compound	symmetry	case	theory	net magnetization [μ_B/atom]
PtCuF4	Immm	ε_[100] = -1.5%, uniaxial	DFT-PBEsol	0.08
MnPt7Si2	I4/mmm	-	DFT (LDA)	0.41
ErPdO2	R-3m	-	DFT-PBEsol	0.80
K2NiPbO4	P2/m	AFM, alternating (100) planes	GAM	0.00
KReF6	Fm-3m	+1% uniaxial strain along [110]	WC	0.25
VPtS4	Cm	UUD spin structure	TASK	0.06
KVWO6	Ima2	-	PBE+U	0.00
MnIrP	P-62m	-	HSE12s	1.49
CdGd3O	R-3m	-3% strain along the [0001] axis, no transverse cell relaxation	DFT-HSE06	0.00
Ti2Ag3	I4/mmm	-	DFT-r2SCAN	0.45
ScNbMnFe	P4_2/mmc	(001) in-plane biaxial strain of +1.5%	AM05	0.13
CoAg6Al	P4/mmm	-	WC	0.00